Simulation summary

[ωB97M-V/SMD//B3LYP-D4 with no outer waters] aqueous [Bi(C3H4N2)(H2O)7]³⁺, dodecahedral, singlet, ligand bound by 1 ring N, protonated at ring N; ligand, in any protonation state: imidazole: HOMO energy = -9.560 eV, LUMO energy (may be a diffuse state) = 0.361 eV, continuum solvation energy = -1690.5 kJ/mol, dipole moment (about the center of mass) = 7.49 D
[DFT (PBEsol)] otherwise H-terminated Si(111), band of the Si-Ge stretch of GeH3 bonded to Si (mixed with the motion of the slab's own bonds; one mode per cell) at the reacting site after the step GeH4(g) → GeH3* + H* (at two neighbouring top atoms (bare Si and bare Si)), cell area 1.2 nm² (remark: not checked against measurements; the product may have lower forms; less sure, as it couples to atoms that were held): infrared intensity (per cell, field normal to the surface) = 0.1 km/mol
[RPBE//rev-vdW-DF2] Rh₂Si(1 0 1) surface [Pnma], outer planes as cut: Rh/Rh/Si/Si at depths of 0.0/0.2/0.5/1.5 Å, axes: 5.5 × 3.9 × 7.4 Å (remark: not checked against measurements): surface energy = 1.97 J/m²
[r2SCAN+rVV10] a single Co adatom on one layer of pseudomorphic Zn on Cu(111) (remark: the added element's arrangement is assumed): distance to the nearest Zn atom (at the easiest hop's saddle) = 2.35 Å, height above the clean surface's outermost atom (at the easiest hop's saddle) = 1.71 Å, Bader charge (at the easiest hop's saddle) = 0.13 e, magnitude of its Hirshfeld spin moment (at the easiest hop's saddle) = 2.03 μB